At the r2SCAN level, InTiWN<sub>2</sub> [P-3m1] (spin-paired calculation) shows a computed E<sub>g</sub> of 0.0 eV.

At the r2SCAN level, Zn4SiN4 [P21/m] shows a volume per atom of 12 Å3/atom.

According to r2SCAN+U, TiGe<sub>2</sub>O<sub>6</sub> [Pnnm] has a ρ<sub>calc</sub> of 5.50 g cm⁻³ and a signed distance to the hull of all other phases (positive above) of 8 meV per atom.

According to r2SCAN, La<sub>3</sub>Hf<sub>4</sub>N<sub>3</sub> [P2<sub>1</sub>/m] has a ρ<sub>calc</sub> of 9.95 g cm⁻³, a signed distance to the hull of all other phases (positive above) of 54 meV per atom, an energy of cohesion of 6.29 eV/atom and a density of states at the Fermi energy of 0.52 per eV per atom.

According to r2SCAN, SrTi<sub>3</sub>Ag<sub>5</sub> [I4/mmm] has a formation enthalpy of -0.1 eV/atom.

At the r2SCAN level, LaCoNiIr<sub>3</sub> [P-6m2] shows a volume per atom of 16 Å3/atom.

According to r2SCAN+U, Zn<sub>2</sub>CoF<sub>6</sub> [R-3m] has a ρ<sub>calc</sub> of 4.59 g cm⁻³ and a signed distance to the hull of all other phases (positive above) of 90 meV per atom.

According to r2SCAN, CaAg<sub>4</sub>O<sub>3</sub> [P1] (remark: the magnetic order is undecided) has a maximum local magnetic moment of 0.17 Bohr magnetons, a J<sub>s</sub> of 0.01 T, a magnitude of the spin polarization at the Fermi level of 44 % and an energetic preference for ferromagnetism over the lowest-lying alternative ordering of 4 meV per magnetic atom.

At the r2SCAN level, Nb<sub>2</sub>VO<sub>3</sub> [P4/mmm] shows a maximum local magnetic moment of 1.30 Bohr magnetons, a J<sub>s</sub> of 0.00 T, a magnitude of the spin polarization at the Fermi level of 0.00 % and an energetic preference for ferromagnetism over the lowest-lying alternative ordering of -91 meV per magnetic atom.

At the HSE06 level, Al<sub>4</sub>Ge<sub>3</sub>SiSe<sub>4</sub> [Pm] shows a computed E<sub>g</sub> of 1.3 eV.

At the r2SCAN level, K<sub>2</sub>NiP [Cmcm] shows a formation enthalpy of -0.3 eV/atom.

According to r2SCAN, Ta<sub>2</sub>Mo<sub>2</sub>C<sub>3</sub> [I4/mmm] has a shear elastic modulus of 193 GPa and a Young's modulus (Y) of 478 GPa.